Calculated properties

[PBEsol] MgSnTe2 (space group P4/mmm, tetragonal): mean atomic volume = 29.1 A^3/atom
[r2SCAN] ordered Hf1.5Ti1.5C2 (space group P3m1, trigonal): calculated bandgap energy = 0.00 eV
[r2SCAN] Be3MgO4 (space group I-42m, tetragonal), biaxially strained by -1.5% in the (100) plane: strain energy per atom = 3.332 meV atom⁻¹, avg. in-plane stress (+ = tension) = -4.580 GPa
[GW (G0W0 from PBE)] Ba2SrO3 (space group P-3m1), at 3 GPa: calculated E_g (direct) = 3.691 eV